DFT results

crystal & space group & functional & remark & mixing energy relative to Cu$_3$As and Au$_3$As in the Pm$\bar{3}$m structure [meV per atom] \\
\hline
As$_2$Au$_3$Cu$_3$ & Fmmm, No. 69 & DFT-LDA & doubtful: it includes the strain energy of another functional's geometry & -6.028 \\